Simulation summary

rev-vdW-DF2 run on the reaction SiBrI2* → SiI2* + Br* on Mo/Si-terminated tetragonal MoSi2(110) finished: bromine-silicon distance in the activated complex (bond being broken) = 3.31 Å, magnitude of the imaginary vibrational wavenumber at the saddle point, slab kept rigid = 25 cm^-1, Bader charge on the adsorbate in the transition state (net) = -0.63 e, ΔZPE‡ (forward) = -0.01 eV